r2SCAN+rVV10 run on ULiF5 (110) surface in I41/a, tetragonal finished: ionisation energy = 5.44 eV
r2SCAN+rVV10 run on δ-tantalum oxide nitride finished: density = 8.99 g/cm³, energy relative to competing phases = 106 meV per atom, cohesive energy = 7.47 eV/atom
HSE06+D3 run on thiazyl fluoride trimer in R-3, rhombohedral finished: formation energy from the elements = -0.34 eV/atom
r2SCAN+rVV10 run on ZnLaBaTe3 (101) surface in Pnma, orthorhombic finished: work function Φ = 3.72 eV